DFT results

trigonal RbLiHfF$_6$ (P312, no. 149) | vdW-DF-C09 | computed bandgap energy: 7.5 eV
orthorhombic Ti$_5$Cu$_6$Al (Immm, no. 71) | r2SCAN meta-GGA | ΔE$_f$: -0.2 eV/atom
CsCl-type neptunium arsenide (Pm$\bar{3}$m, no. 221) | HSE06 hybrid DFT | computed bandgap energy: 0.0 eV
BaBiF6 (R-3m), at 4 GPa | DFT (PBEsol) | cell volume per atom: 15 Å^3/atom